Calculated properties

HSE06 hybrid DFT predicts that SrSeO₃ [No. 62] has a calculated band gap of 5.38 eV.
r2SCAN meta-GGA gives the Co₂PdNi (100) surface [No. 119] (5.4 Å thick film) a calculated band gap of 0.00 eV.